DFT results

Compound & Symmetry & Case & Functional & Remark & E$_{vac}$ − E$_{VBM}$ [eV] & measured \\
\hline
SnS2 & - & neutral Sn-on-S antisite in a sheet, 36-atom cell & HSE06 & doubtful & 5.95 & - \\
ordered In$_{0.5}$Ga$_{0.5}$S & P$\bar{3}$m1 & two-dimensional (2D) nanosheet, 2 layers & PBE+D3(BJ) & - & 6.25 & - \\
TlAlPAs (11$\bar{2}$0) surface & P3m1 & 8.2 Å film & WC & - & 5.10 & - \\
aluminum trichloride & C2/m, #12 & nanosheet, 2-layer slab & PBE+D3(BJ) & - & 7.82 & - \\
As$_2$Te$_3$ (arsenic(III) telluride) & C2/m & two-dimensional (2D) nanosheet, 1 layer & PBE0@PBE & - & 5.33 & - \\
GaSb$_3$Se$_2$Te$_4$ & - & two-dimensional (2D) nanosheet & PBE & doubtful & 4.81 & - \\
Si$_2$CGe (11$\bar{2}$0) surface & P3m1 & 3.5 Å film & RPBE & - & 4.66 & - \\
BiSb$_3$Se$_2$Te$_4$ & - & V$_{\mathrm{Se}}^{0}$ (next to 1 Bi and 5 Sb) in a sheet, 20-atom cell & revPBE & - & 4.39 & - \\
SiCO$_4$ & - & (010) surface slab, about 8 Å thick (on the ordered crystal's own axes) & PBE & - & 8.51 & - \\
HfS$_2$ (hafnium disulphide) & - & two-dimensional (2D) nanosheet & PBE & - & 6.40 & - \\
Ge$_5$Si (100) surface & Imm2 & 6.1 Å film, hydrogen-capped & r2SCAN & - & 4.84 & - \\
monoclinic zirconium oxide (001) surface & - & 7.8 Å film & PBE & - & 6.95 & - \\
ferroelectric lithium tantalate (11$\bar{2}$0) surface & R3c & 7.7 Å film & PBEsol & - & 7.03 & - \\
In4AlP3Sb2 & R3m & (11-20) surface, 6.4 Å film & LDA & - & 5.20 & - \\
rock-salt silver(I) chloride (001) surface & - & 10.9 Å film & PBEsol & - & 5.44 & AgCl (Fm-3m): ionisation energy = 6 eV (photoemission threshold) \\
ordered Si$_{0.5}$Ge$_{0.5}$ (010) surface & Amm2 & 13.9 Å film, hydrogen-capped & r2SCAN & - & 4.55 & - \\
Ge$_4$H & - & two-dimensional (2D) nanosheet, with Cl for the outermost H & BLYP & - & 5.49 & - \\
RbAuBr3 & C2/m & (010) surface, 11.2 Å film & PBE & - & 6.34 & - \\
AgCuS & Pnma & (010) surface, 5.9 Å film & r2SCAN & - & 5.40 & - \\
monoclinic NaOH & P21/m & (010) surface, 15.2 Å film & r2SCAN+D3(BJ) & - & 4.15 & - \\
WZ indium(III) phosphide (10$\bar{1}$0) surface & - & 3.6 Å film & PBEsol & - & 5.33 & InP (F-43m): ionisation energy = 5.7 eV (sum of gap and electron affinity) \\
ordered CdSe$_{0.5}$Te$_{0.5}$ (11$\bar{2}$0) surface & P3m1 & 4.5 Å film & PBE+D3 & - & 5.72 & - \\
Ba$_3$GaN$_3$ (0001) surface & P6$_3$/m & 8.5 Å film & PBE0@PBE & - & 3.93 & - \\
AlB$_2$N$_3$ (010) surface & Cc & 8.0 Å film & HSE06@PBE & - & 6.13 & - \\